Computed values

HISS run on O vacancy near the Al₂O₃/As-terminated In₀.₅Ga₀.₅As(001) interface, d = 5.2 Å from interface 1 (upper As-terminated In₀.₅Ga₀.₅As(001)/a-Al₂O₃ interface) into amorphous Al₂O₃, coordinated by 3 Al (remark: one site in one model; shallow levels aren't counted; a lower structure may be missing) finished: stable charge state for EF from EV to EC in In₀.₅Ga₀.₅As = 2 e